First-principles data

Q: What does r2SCAN molecular dynamics give for one impact of a neutral 25 eV Cl atom on (2×1)-reconstructed silicon (100) surface with one chlorine atom bonded to each dimer atom (along the normal, straight-in line passing 1.91 Å from Si (z = −1.2 Å) and 0.14 Å from Si (z = −2.5 Å), z from the top, slab at 0 K, depth convention positive below the host's highest atom) (remark: the slab is thin for this impact; one trajectory, not a mean)?
A: The projectile depth in the 545.4 fs snapshot is 1.62 angstrom.